Computed values

* Al4Pt3MgCa2 (P-4m2): DFT (r2SCAN) electrons per atom (filled shells, Pt 5d) 9.2, band centre from the Fermi level (filled shells, Pt 5d) -3.82 eV, electrons per atom (filled shells, Al 3p) 2.5, band centre from the Fermi level (filled shells, Al 3p) -3.08 eV
* Ti2HfC (Cmmm): DFT (r2SCAN) electrons per atom (filled shells, Hf 5d) 3.0, band centre from the Fermi level (filled shells, Hf 5d) -1.69 eV, electrons per atom (filled shells, Ti 3d) 2.8, band centre from the Fermi level (filled shells, Ti 3d) -1.46 eV, electrons per atom (filled shells, C 2p) 3.4, band centre from the Fermi level (filled shells, C 2p) -3.27 eV
* Ca5SbP2 (I4/mcm): r2SCAN+rVV10 electrons per atom (filled shells, Sb 5s) 1.8, band centre from the valence band top (filled shells, Sb 5s) -8.97 eV, electrons per atom (filled shells, Sb 5p) 4.9, band centre from the valence band top (filled shells, Sb 5p) -2.10 eV, electrons per atom (filled shells, P 3p) 5.0, band centre from the valence band top (filled shells, P 3p) -2.18 eV
* Hg2CeF8 (I-42m): DFT (r2SCAN) electrons per atom (filled shells, Ce 5d) 1.1, band centre from the valence band top (filled shells, Ce 5d) -3.17 eV, electrons per atom (filled shells, Ce 4f) 0.8, band centre from the valence band top (filled shells, Ce 4f) -1.93 eV, electrons per atom (filled shells, Hg 5d) 9.9, band centre from the valence band top (filled shells, Hg 5d) -3.49 eV
* AlRh4La2Ge3 (P-4m2): DFT (r2SCAN) electrons per atom (filled shells, Al 3p) 1.9, band centre from the Fermi level (filled shells, Al 3p) -3.42 eV, electrons per atom (filled shells, Ge 4s) 1.3, band centre from the Fermi level (filled shells, Ge 4s) -9.23 eV, electrons per atom (filled shells, Ge 4p) 2.7, band centre from the Fermi level (filled shells, Ge 4p) -3.45 eV
* CaAu6Al4 (P-6m2): DFT (r2SCAN) electrons per atom (filled shells, Au 5d) 9.6, band centre from the Fermi level (filled shells, Au 5d) -5.40 eV, electrons per atom (filled shells, Al 3p) 2.5, band centre from the Fermi level (filled shells, Al 3p) -4.06 eV
* U2AcCs3Te6 (C2/m): r2SCAN+rVV10 electrons per atom (filled shells, Cs 5p) 6.0, band centre from the valence band top (filled shells, Cs 5p) -9.68 eV, electrons per atom (filled shells, Ac 6d) 1.8, electrons per atom (filled shells, Ac 5f) 0.4, band centre from the valence band top (filled shells, Ac 5f) -3.51 eV, electrons per atom (filled shells, U 6d) 1.9
* MnTl2Te3O12 (R-3m): DFT (r2SCAN) electrons per atom (filled shells, Te 5s) 0.7, band centre from the valence band top (filled shells, Te 5s) -10.07 eV, electrons per atom (filled shells, Te 5p) 1.3, band centre from the valence band top (filled shells, Te 5p) -5.99 eV, electrons per atom (filled shells, O 2p) 5.0, band centre from the valence band top (filled shells, O 2p) -2.69 eV